freestanding HfO2 membrane with (001) faces and 6 cation layers, derived from the tetragonal P42/nmc polymorph, indexed with a = 3.6 Å, b = 3.6 Å, c = 5.2 Å, clean slab biaxially strained by +3% / HSE06 on r2SCAN+rVV10 geometries (remark: not checked against measurements) / energy of the equally strained crystal that it was cut from relative to the bulk monoclinic (P21/c) phase without strain 265.7 meV per cation